Simulation summary

compound & system & theory & spin multiplicity of the ground state \\
\hline
gaseous VO2⁻ & anion of: vanadium dioxide & ωB97M-V//ωB97X-D3(BJ) & 3 \\